First-principles data

Q: What does LAK give for Sr₄RhAg₃ [R3̄m] (lattice fixed to that of Ca₄RhAg₃)?
A: The D(E) averaged from about 0.2 eV below to about 0.2 eV above EF is 0.488 states/eV per atom.